rev-vdW-DF2 with spin-orbit coupling predicts that a 5-layer stack of WS2 in AbA CaC BcB CaC AbA stacking (sites lettered from the bottom, anions in capitals) (remark: not checked against measurements) has a CBM energy at 0.53 of the distance from Γ to K, referenced to the top-surface vacuum level of -4.474 eV, a layer-projected weight of the conduction band minimum (CBM) on layer 1 from the bottom of 5 %, a layer-projected weight of the conduction band minimum (CBM) on layer 2 from the bottom of 22 %, a layer-projected weight of the conduction band minimum (CBM) on layer 3 from the bottom of 44 %, a layer-projected weight of the conduction band minimum (CBM) on layer 4 from the bottom of 22 % and a layer-projected weight of the conduction band minimum (CBM) on layer 5 from the bottom of 5 %.